DFT results

compound & space group & system & theory & result \\
\hline
RbY2InSe4 & P2/m, #10 & - & r2SCAN+rVV10 & net moment 0.00 μB/atom \\
SnTe3O8 & Ia-3 & - & HSE06 with spin-orbit coupling where it matters, over all directions & mean electron mass 0.78 m_e \\
orthorhombic ZnSiN2 & Pna21 & C on N's site & the study of a defect (r2SCAN+rVV10, along one configuration coordinate) & room-temperature width of the acceptor's emission band 0.54 eV; defect's Huang-Rhys factor 7.9 \\
K2Sc6Se3S6 & P-31m & (0001) surface & DFT-r2SCAN & surface energy 0.34 J/m2 \\